First-principles data

Task: estimate the DFT-r2SCAN result for hexagonal NpCuGe in P6_3/mmc.
Answer: volume 20 Å³/atom

Q: What does DFT-PBEsol give for orthorhombic Pr2Co2Al in Immm (remark: 4f moments left out)?
A: The net moment is 0.0 μB/atom.

Task: estimate the r2SCAN+U result for Sr7Cu8RhO16 in I4/mmm (remark: the magnetic order is undecided).
Answer: largest atomic moment 2.21 μB and magnetisation 0.08 T

Q: What does r2SCAN+rVV10 give for orthorhombic Sr2CaF6 in Immm?
A: The density is 4.04 g/cm³, the energy above competing phases is 11 meV/atom and the cohesive energy is 5.54 eV/atom.